{"formula": "intermetallic W3Cr2", "sg": "P4/mmm, No. 123", "xc": "WC", "D(E) averaged from about 0.2 eV below to about 0.2 eV above EF [states/eV per atom]": 0.608}
{"formula": "intermetallic CoRu3Cu4", "sg": "P4mm, No. 99", "xc": "revTPSS", "D(E) averaged from about 0.2 eV below to about 0.2 eV above EF [states/eV per atom]": 0.793}
{"formula": "RuCoSi (ruthenium cobalt silicide)", "sg": "P4/nmm, No. 129", "xc": "DFT (r2SCAN)", "D(E) averaged from about 0.2 eV below to about 0.2 eV above EF [states/eV per atom]": 0.728, "spin polarisation near the Fermi level [%]": 0.83, "highest spin magnetic moment among all atomic sites [μB]": 0.973}
{"formula": "intermetallic Fe5PtPd3Ni", "sg": "P4mm, No. 99", "case": "-1.5% (100) biaxial strain", "xc": "DFT (PBEsol)", "D(E) averaged from about 0.2 eV below to about 0.2 eV above EF [states/eV per atom]": 0.708, "spin polarisation near the Fermi level [%]": -55.72, "highest spin magnetic moment among all atomic sites [μB]": 2.842, "mean biaxial stress (tension positive) [GPa]": -6.743}
{"formula": "intermetallic CoCu5Pd3", "sg": "Imm2, No. 44", "case": "at a pressure of 10 GPa", "xc": "DFT (PBEsol)", "D(E) averaged from about 0.2 eV below to about 0.2 eV above EF [states/eV per atom]": 0.923, "spin polarisation near the Fermi level [%]": -65.28, "highest spin magnetic moment among all atomic sites [μB]": 1.682}
{"formula": "Cu6AlGe", "sg": "P4/mmm", "case": "on the lattice of Cu6InGe", "xc": "DFT (r2SCAN)", "D(E) averaged from about 0.2 eV below to about 0.2 eV above EF [states/eV per atom]": 0.302}
{"formula": "TiTa2C (titanium tantalum carbide)", "sg": "Cmmm, No. 65", "case": "cell parameters taken from ZrTa2C", "xc": "DFT (LDA)", "D(E) averaged from about 0.2 eV below to about 0.2 eV above EF [states/eV per atom]": 0.703, "average vF [10⁵ m/s]": 2.868}
{"formula": "Zr2FeN", "sg": "P63/mmc", "xc": "TM", "D(E) averaged from about 0.2 eV below to about 0.2 eV above EF [states/eV per atom]": 0.417, "spin polarisation near the Fermi level [%]": 0.75, "highest spin magnetic moment among all atomic sites [μB]": 1.586}
{"formula": "intermetallic Ni2PbGa2", "sg": "P6_3/mmc, No. 194", "xc": "hybrid DFT (HSE06)", "D(E) averaged from about 0.2 eV below to about 0.2 eV above EF [states/eV per atom]": 0.313}
{"formula": "intermetallic MnFe2", "sg": "Fmmm, No. 69", "case": "+1.6% (001) biaxial strain", "xc": "DFT (PBEsol)", "D(E) averaged from about 0.2 eV below to about 0.2 eV above EF [states/eV per atom]": 1.207, "average vF [10⁵ m/s]": 2.947, "spin polarisation near the Fermi level [%]": 48.32, "highest spin magnetic moment among all atomic sites [μB]": 2.097, "strain energy [meV atom⁻¹]": 7.560, "mean biaxial stress (tension positive) [GPa]": 6.676}
{"formula": "intermetallic CaNiSn", "sg": "P4/nmm, No. 129", "xc": "DFT (LDA)", "D(E) averaged from about 0.2 eV below to about 0.2 eV above EF [states/eV per atom]": 0.701}
{"formula": "Pt2Se3 (platinum selenide)", "sg": "R-3m, No. 166", "xc": "DFT (LDA)", "D(E) averaged from about 0.2 eV below to about 0.2 eV above EF [states/eV per atom]": 0.268}
{"formula": "intermetallic YPt7", "sg": "Fm-3m, No. 225", "case": "cell parameters taken from ScPt7", "xc": "MVS", "remark": "doubtful", "D(E) averaged from about 0.2 eV below to about 0.2 eV above EF [states/eV per atom]": 0.856}
{"formula": "Ga2B2N3P", "sg": "P3m1, No. 156", "xc": "r2SCAN+rVV10", "D(E) averaged from about 0.2 eV below to about 0.2 eV above EF [states/eV per atom]": 0.127}
{"formula": "ZrPdSi (zirconium palladium silicide)", "sg": "P-62m, No. 189", "xc": "DFT (r2SCAN)", "D(E) averaged from about 0.2 eV below to about 0.2 eV above EF [states/eV per atom]": 0.406}
{"formula": "LaTeSe2O", "sg": "P4/nmm, No. 129", "case": "+2.25% (001) biaxial strain", "xc": "hybrid DFT (HSE06)", "D(E) averaged from about 0.2 eV below to about 0.2 eV above EF [states/eV per atom]": 0.141}